DFT results

We ran PBEsol on monoclinic Lu2Si2O7 (C2/m, #12) (-2.4% uniaxial strain along [100]) and found that its lowest zone-center optical phonon frequency (negative if imaginary) is 90.38 1/cm, its average ε_∞ is 3.317 and its directionally averaged long-wavelength refractive index is 1.821. Measurements on Lu2Si2O7 (C2/m) find a refractive index of 1.74 (Ce-doped).
When monoclinic GeSc2S2Te2 (Cm, #8) (at 4 GPa) is calculated with rev-vdW-DF2, the average volume per atom is 23.6 Å³ per atom.